Formula & Space group & System & Theory & Calculated Eg [eV] \\
\hline
monoclinic HfZr2N3 & C2/m & ordered, space group C2/m, 50% unlike pairs & PBEsol & 0.00 \\